First-principles data

Q: What does harmonic transition-state theory on optB88-vdW//rev-vdW-DF2 give for the reaction Mo(PhEt)2* → Mo(PhEt)* + PhEt* on Mo(321) precovered with 0.6 PhEt per nm² (1.67 nm² cell, PhEt: ethylbenzene) (remark: the same calculation in rev-vdW-DF2 missed its lab check on clean surfaces' barriers; an adsorbate's ring lies on the surface, and has nearly left its metal; may be too fast, as any rise to the separated fragments isn't counted)?
A: The lg(k_fwd/s⁻¹) at 200 °C is 9.4, the lg(k_fwd/s⁻¹) at 300 °C is 10.1 and the lg(k_fwd/s⁻¹) at 400 °C is 10.5.